First-principles data

| Formula | System | Method | Remark | As 3d core-level binding energy shift from the defect-free crystal [eV] |
|---|---|---|---|---|
| gallium arsenide GaAs | Si on the Ga site (Si_Ga), charge +1, atom: As with 1 Si at 2.39 Å and 3 Ga at 2.49 Å, 2.4 Å from the defect | PBEsol ΔSCF on r2SCAN geometries | such values missed their lab check; one k-point can split like atoms by about 0.3 eV | 0.53 |